First-principles data

DFT-PBEsol gives KLaTiNbO6 (F-43m) (at 2.5 GPa) a mean density of states in a window of roughly ±0.2 eV centred on E_F of 0.206 states/eV per atom.
DFT-PBEsol predicts that Ge3Sn (P-4m2, No. 115) (remark: doubtful) has a mean density of states in a window of roughly ±0.2 eV centred on E_F of 0.055 states/eV per atom.
DFT-r2SCAN predicts that NbZr4N5 (Immm) has a mean density of states in a window of roughly ±0.2 eV centred on E_F of 0.359 states/eV per atom.
rev-vdW-DF2 predicts that CrTaS4 (P-6m2, No. 187) (at 1 GPa) has a mean density of states in a window of roughly ±0.2 eV centred on E_F of 0.434 states/eV per atom.
PBE+D3(BJ) gives Na2AgSn (P63/mmc, No. 194) (+1.5% uniaxial strain along [0001]) (remark: doubtful: the cell isn't fully relaxed) a mean density of states in a window of roughly ±0.2 eV centred on E_F of 0.535 states/eV per atom, a strain energy of 1.028 meV/atom and a uniaxial stress σ (positive in tension) of 0.456 GPa.
DFT-PBE gives InTe2 (P-3m1) (+1% biaxial strain in the (001) plane) a mean density of states in a window of roughly ±0.2 eV centred on E_F of 0.578 states/eV per atom, a strain energy of 0.963 meV/atom and a mean in-plane stress (negative in compression) of 0.578 GPa.
rev-vdW-DF2 predicts that MnZnPBr (R3m, No. 160) (remark: doubtful) has a mean density of states in a window of roughly ±0.2 eV centred on E_F of 0.185 states/eV per atom and a spin polarisation of the electronic states near the Fermi level of -26.46 %.
DFT-PBE gives Au4CuAl5 (P-6m2, No. 187) a mean density of states in a window of roughly ±0.2 eV centred on E_F of 0.396 states/eV per atom.
DFT-r2SCAN predicts that TiNbAlC (P-3m1, No. 164) (+2.4% uniaxial strain along [0001]) has a mean density of states in a window of roughly ±0.2 eV centred on E_F of 0.285 states/eV per atom, a strain energy of 6.496 meV/atom and a uniaxial stress σ (positive in tension) of 6.239 GPa.
DFT-PBE gives AuCuSn2 (Pnnm, No. 58) a mean density of states in a window of roughly ±0.2 eV centred on E_F of 0.324 states/eV per atom.
DFT-PBEsol gives millerite (nickel(II) sulfide) a mean density of states in a window of roughly ±0.2 eV centred on E_F of 0.465 states/eV per atom.
DFT-r2SCAN predicts that KCuVN2 (P-4m2) has a mean density of states in a window of roughly ±0.2 eV centred on E_F of 0.252 states/eV per atom, a spin polarisation of the electronic states near the Fermi level of 96.21 % and a maximum local spin moment of 1.105 Bohr magnetons.
DFT-PBE gives CrAl2B6 (R-3m, No. 166) (remark: doubtful) a mean density of states in a window of roughly ±0.2 eV centred on E_F of 0.081 states/eV per atom.
DFT-r2SCAN gives yttrium nickel borocarbide (YNi2B2C) (I4/mmm, No. 139) a mean density of states in a window of roughly ±0.2 eV centred on E_F of 0.463 states/eV per atom.
DFT-r2SCAN predicts that Y3ScCu4 (Im-3m, No. 229) (-1.5% biaxial strain in the (001) plane) has a mean density of states in a window of roughly ±0.2 eV centred on E_F of 0.587 states/eV per atom, a strain energy of 3.141 meV/atom and a mean in-plane stress (negative in compression) of -1.732 GPa.
DFT (LDA) predicts that SnNbMoSe6 (P3m1, No. 156) has a mean density of states in a window of roughly ±0.2 eV centred on E_F of 0.426 states/eV per atom.
DFT-r2SCAN predicts that Ta2Mo2CN3 (P4/mmm, No. 123) (at 8 GPa) (remark: doubtful) has a mean density of states in a window of roughly ±0.2 eV centred on E_F of 0.566 states/eV per atom.
DFT-PBEsol gives CoFeN2 (P-4m2, No. 115) (+1.6% biaxial strain in the (001) plane) a mean density of states in a window of roughly ±0.2 eV centred on E_F of 0.657 states/eV per atom, a mean magnitude of the group velocity on the Fermi surface of 3.354 10⁵ m/s, a strain energy of 4.269 meV/atom and a mean in-plane stress (negative in compression) of 4.420 GPa.
rVV10 predicts that Sn3Se4Te2 (P3m1) has a mean density of states in a window of roughly ±0.2 eV centred on E_F of 0.395 states/eV per atom.
DFT (LDA) predicts that molybdenum (Mo) has a mean density of states in a window of roughly ±0.2 eV centred on E_F of 0.629 states/eV per atom and a mean magnitude of the group velocity on the Fermi surface of 8.084 10⁵ m/s.
DFT-PBEsol gives LiCaGa (P-6m2) (-1.6% biaxial strain in the (0001) plane) (remark: doubtful) a mean density of states in a window of roughly ±0.2 eV centred on E_F of 0.891 states/eV per atom and a strain energy of 3.023 meV/atom.
PBE+D3(BJ) predicts that SnMoS4 (Cm, No. 8) (-4.5% biaxial strain in the (100) plane, other dimensions held) has a mean density of states in a window of roughly ±0.2 eV centred on E_F of 0.346 states/eV per atom, a strain energy of 48.86 meV/atom and a mean in-plane stress (negative in compression) of -9.683 GPa.
PW91 gives WZrS3Se (P3m1, No. 156) a mean density of states in a window of roughly ±0.2 eV centred on E_F of 0.279 states/eV per atom.
DFT-PBEsol gives NbMo (Cmmm, No. 65) (+1.8% shear strain between [010] and [001]) a mean density of states in a window of roughly ±0.2 eV centred on E_F of 0.601 states/eV per atom, a mean magnitude of the group velocity on the Fermi surface of 7.806 10⁵ m/s, a strain energy of 2.102 meV/atom and a shear stress σ_s of 2.289 GPa.